| crystal | symmetry | system | theory | result |
|---|---|---|---|---|
| ordered ScSb0.5As0.5 | R-3m, #166 | - | r²SCAN | density 5.20 g/cm3; signed distance to the hull of all other phases (positive above) 19 meV atom⁻¹; atomisation energy per atom 4.71 eV per atom; electronic density of states at the Fermi level N(EF) 0.15 per eV per atom |
| Bi2SbTe5 | P4/mmm | - | r2SCAN+rVV10 | density 7.59 g/cm3; signed distance to the hull of all other phases (positive above) 191 meV atom⁻¹; atomisation energy per atom 2.57 eV per atom; electronic density of states at the Fermi level N(EF) 0.46 per eV per atom |
| AlMo2N5 | P-1, #2 | - | r²SCAN | density 4.80 g/cm3; signed distance to the hull of all other phases (positive above) 129 meV atom⁻¹; atomisation energy per atom 5.46 eV per atom; electronic density of states at the Fermi level N(EF) 0.05 per eV per atom |
| Bi2Sb2Te3 | R-3m, #166 | - | r2SCAN+rVV10 | density 7.34 g/cm3; signed distance to the hull of all other phases (positive above) 15 meV atom⁻¹; atomisation energy per atom 2.75 eV per atom; electronic density of states at the Fermi level N(EF) 0.02 per eV per atom |
| MgRu2O5 | P-1, #2 | - | r²SCAN | density 5.91 g/cm3; signed distance to the hull of all other phases (positive above) 98 meV atom⁻¹; atomisation energy per atom 5.10 eV per atom |
| FrRb2As | Fm-3m | - | r²SCAN | density 4.80 g/cm3; signed distance to the hull of all other phases (positive above) 23 meV atom⁻¹ |
| BaLa5Ga3 | I4/mmm | - | r²SCAN | density 5.79 g/cm3; signed distance to the hull of all other phases (positive above) 102 meV atom⁻¹; atomisation energy per atom 3.75 eV per atom; electronic density of states at the Fermi level N(EF) 0.95 per eV per atom |
| K2MgSiO4 | C2221, #20 | - | r²SCAN | density 2.70 g/cm3; signed distance to the hull of all other phases (positive above) 10 meV atom⁻¹; atomisation energy per atom 5.09 eV per atom |
| Hg2ZnO3 | P63/mmc | - | r2SCAN+rVV10 | density 11.45 g/cm3; signed distance to the hull of all other phases (positive above) 191 meV atom⁻¹; atomisation energy per atom 2.62 eV per atom; electronic density of states at the Fermi level N(EF) 0.11 per eV per atom |
| RuSbTe4 | P2/m, #10 | spin-restricted | r2SCAN+rVV10 | density 7.36 g/cm3; atomisation energy per atom 3.46 eV per atom; electronic density of states at the Fermi level N(EF) 0.325 per eV per atom |
| GaRuO3 | P21/c, #14 | - | r²SCAN | density 7.29 g/cm3; signed distance to the hull of all other phases (positive above) 94 meV atom⁻¹; atomisation energy per atom 5.02 eV per atom |
| Ga2AlSbSe3 | Cm, #8 | - | r2SCAN+rVV10 | density 4.88 g/cm3; signed distance to the hull of all other phases (positive above) 96 meV atom⁻¹; atomisation energy per atom 3.54 eV per atom |
| YFe2RuB2 | R-3m, #166 | - | r²SCAN | density 7.37 g/cm3; signed distance to the hull of all other phases (positive above) 88 meV atom⁻¹; atomisation energy per atom 5.70 eV per atom; electronic density of states at the Fermi level N(EF) 0.42 per eV per atom |
| Mn3V2O8 | Cmce, #64 | - | r2SCAN+U | density 4.24 g/cm3; signed distance to the hull of all other phases (positive above) -18 meV atom⁻¹ |
| Ti3MoN5 | P21/m, #11 | - | r²SCAN | density 5.60 g/cm3; atomisation energy per atom 6.31 eV per atom; electronic density of states at the Fermi level N(EF) 0.20 per eV per atom |
| VPt2Al3 | Pmma | - | r²SCAN | density 9.76 g/cm3; signed distance to the hull of all other phases (positive above) 150 meV atom⁻¹; atomisation energy per atom 5.25 eV per atom; electronic density of states at the Fermi level N(EF) 0.48 per eV per atom |
| HfTi2O5 | Cc, #9 | - | r2SCAN+U | density 6.58 g/cm3; signed distance to the hull of all other phases (positive above) 26 meV atom⁻¹ |
| Li3Te2 | P-3m1, #164 | - | r²SCAN | density 3.53 g/cm3; signed distance to the hull of all other phases (positive above) 89 meV atom⁻¹; atomisation energy per atom 2.84 eV per atom |
| MoFe3Au3ZnSn | P4mm, #99 | - | r²SCAN | density 11.88 g/cm3; signed distance to the hull of all other phases (positive above) 65 meV atom⁻¹; electronic density of states at the Fermi level N(EF) 0.47 per eV per atom |
| In8As7P | F-43m | - | r2SCAN+rVV10 | density 5.51 g/cm3; signed distance to the hull of all other phases (positive above) 2 meV atom⁻¹; atomisation energy per atom 3.24 eV per atom |
| Sr3LaWN5 | C2/c, #15 | - | r²SCAN | density 6.11 g/cm3; signed distance to the hull of all other phases (positive above) 81 meV atom⁻¹; atomisation energy per atom 5.29 eV per atom |
| Pa2CrSi2 | C2/c | - | r²SCAN | density 9.69 g/cm3; signed distance to the hull of all other phases (positive above) 5 meV atom⁻¹; atomisation energy per atom 5.52 eV per atom; electronic density of states at the Fermi level N(EF) 0.91 per eV per atom |
| CoNi4GeTe2 | R3m, #160 | - | r²SCAN | density 8.22 g/cm3; signed distance to the hull of all other phases (positive above) 187 meV atom⁻¹; atomisation energy per atom 4.00 eV per atom; electronic density of states at the Fermi level N(EF) 0.67 per eV per atom |
| LaCoInO5 | Pmmm, #47 | - | r2SCAN+U | density 5.71 g/cm3; signed distance to the hull of all other phases (positive above) 284 meV atom⁻¹; electronic density of states at the Fermi level N(EF) 0.13 per eV per atom |